First-principles data

At the DFT-PBEsol level, the (010) surface of Sc2MnNiO6 (P21/c) (8.0 Å film) (remark: not the ground state) shows a magnetic moment of 0.50 μB per atom.
At the DFT-PBEsol level, the VTa3N4 (11-20) surface (P-6m2, no. 187) (film thickness 5.8 Å) shows a magnetic moment of 0.12 μB per atom.
At the DFT (r2SCAN) level, the Mn6Ge2P (10-10) surface (P-62m, no. 189) (film thickness 16.4 Å) shows a magnetic moment of 2.09 μB per atom.
At the hybrid DFT (HSE06) level, a thin film exposing the (100) face of Ni4Co4Mn (about 11 Å thick, orientation given in the ordered crystal's axes, with platinum in place of the outermost nickel) shows a magnetic moment of 1.61 μB per atom.
According to rev-vdW-DF2, Co5Fe (P4/mmm, no. 123) has a magnetic moment of 1.73 μB per atom.
According to DFT (r2SCAN), InNiCoZr (F-43m, no. 216) has a magnetic moment of 0.50 μB per atom.
According to DFT-PBEsol, a thin film exposing the (100) face of Ni5Fe4 (slab thickness ca. 11 Å, Miller indices {110} in the underlying cubic lattice, Co substitution at the outermost Fe positions) has a magnetic moment of 1.49 μB per atom.
According to DFT-PBEsol, the (100) surface of PrAu2Si2 (I4/mmm) (4.2 Å film) has a magnetic moment of 0.45 μB per atom.
According to PBEsol+SOC, the CoAs2O6 (11-20) surface (P-31m, no. 162) (film thickness 7.2 Å) (remark: not the ground state) has a magnetic moment of 0.33 μB per atom.
At the BEEF-vdW level, a thin film exposing the (010) face of Cu2Ag2TeO6 (about 9 Å thick, orientation given in the ordered crystal's axes, with chromium in place of the outermost copper) shows a magnetic moment of 0.27 μB per atom.
At the r2SCAN+rVV10 level, the Ni3Fr2S4 (110) surface (Fmmm, no. 69) (film thickness 7.6 Å) shows a magnetic moment of 0.15 μB per atom.
At the hybrid DFT (HSE06) level, a thin film exposing the (11-20) face of W2C (thickness ~10 Å, V replacing the outermost W atoms) shows a magnetic moment of 0.24 μB per atom.